DFT results

## Si: the Si(001) surface with 1 B and 3 Ge added, and 1 Si removed, structure 13ce6b
PBEsol results
ΔE vs. initial structure: -0.40 eV

## SiC: 4H-SiC with 2 Al, 1 C and 1 N added, and 2 Si removed, in charge state −2, structure 201c88
PBEsol results
ΔE vs. initial structure: -0.80 eV